Calculated properties

dissociation of CoOF into CoO and F in the gas phase by PBE0-D3(BJ)//ωB97X-D3(BJ) (remark: not checked against measurements) → bond dissociation energy at 0 K 5.02 eV